{"formula": "Pb10SSe8Te", "sg": "P-1, no. 2", "xc": "SCAN0", "remark": "doubtful: it includes the strain energy of another functional's geometry", "formation energy referenced to the C2/m phases of Pb5SSe4 and Pb5TeSe4 [meV/atom]": 3.430}